Computed values

compound, symmetry, method, result
YAuZn11, C2/m, DFT-r2SCAN, D(EF) 0.25 per eV per atom
Rb₂In₂As₃, "C2/m, #12", r²SCAN+rVV10, ωp 0.74 eV; RMS Fermi velocity 2.90 ×10⁵ m/s; figure of merit ρ0λ 288 ×10⁻¹⁶ Ω m²; lowest plasma frequency ωp 0.25 eV; plasma frequency along the direction where it is highest 0.99 eV; product of bulk resistivity and mean free path (ρ0λ) along the optimal axis 159 ×10⁻¹⁶ Ω m²
K₂BiScTe₄, "P2/m, #10", r²SCAN+rVV10, ΔHf -1.10 eV atom⁻¹
LiAg4Cl5, P3m1, r²SCAN+rVV10, Ag 4d orbital occupancy per atom 9.9; centre of gravity of the occupied Ag 4d states with respect to the top of the valence band -2.26 eV; Cl 3p orbital occupancy per atom 5.6; centre of gravity of the occupied Cl 3p states with respect to the top of the valence band -3.41 eV